{"compound": "ordered Cd₀.₅Hg₀.₅Se₀.₅Te₀.₅", "space_group": "R3m", "method": "SevenNet-l3i5+D3(BJ) (machine-learned potential)", "cell volume per atom [Å³ per atom]": 32}
{"compound": "VNO2F6", "space_group": "Cmmm", "system": "at 3 GPa", "method": "HSE06+D3(BJ)", "theoretical direct band gap [eV]": 5.180}
{"compound": "Zr₂TiTe₆", "space_group": "R3̄", "method": "r2SCAN+rVV10", "lowest Γ-point phonon frequency excluding acoustic modes (imaginary reported as negative) [1/cm]": 67.92}
{"compound": "B₄PAsSb₂", "space_group": "R3m", "method": "PET-OMAD-S+D3(BJ) (machine-learned potential)", "lowest Γ-point phonon frequency excluding acoustic modes (imaginary reported as negative) [1/cm]": 74.86}
{"compound": "ordered Ba₂Mg₀.₅Cd₀.₅Bi₂", "space_group": "Cm", "method": "DFT-r2SCAN", "E_form [eV atom⁻¹]": -1.0}
{"compound": "MgZrIrCo", "space_group": "F4̄3m", "method": "MACE-MPA-0 (machine-learned potential)", "Voigt–Reuss–Hill shear modulus [GPa]": 58.69, "VRH-averaged elastic modulus E [GPa]": 154.7, "elastic constant C11 [GPa]": 194.7, "elastic constant C12 [GPa]": 114.8, "elastic constant C44 [GPa]": 75.95, "polycrystalline Poisson's ratio ν (Hill average)": 0.318}
{"compound": "Ti₃Pd₅", "space_group": "P4/mmm", "system": "(110) in-plane biaxial strain of +0.8%", "method": "DFT-r2SCAN", "ε_zz (z normal to the (110) plane) [%]": -0.648}
{"compound": "ordered Al₂Hf₀.₅Ti₀.₅O₅", "space_group": "Amm2", "method": "r2SCAN+D3(BJ)-ATM", "theoretical energy band gap [eV]": 3.6}
{"compound": "AlInGa2O6", "space_group": "Cm", "method": "SCAN+rVV10", "InGaO₃–AlGaO₃ mixing energy (Cmc21 endmembers as reference) [meV per atom]": 30.10}
{"compound": "AuAg", "space_group": "I4₁/amd", "measured": "Ag0.5Au0.5 (alloy, Fm-3m): formation enthalpy = -0.95 kcal/mol, or -0.0412 eV/atom (solid solution)", "method": "PBEsol+D3(BJ)", "E_form [eV atom⁻¹]": -0.1}
{"compound": "SrPbWO₆", "space_group": "P312", "method": "PET-OMat-S (machine-learned potential)", "cell volume per atom [Å³ per atom]": 16}
{"compound": "ordered BaAl₂Si₁.₅Sn₀.₅", "space_group": "P4̄m2", "method": "AM05", "cell volume per atom [Å³ per atom]": 23}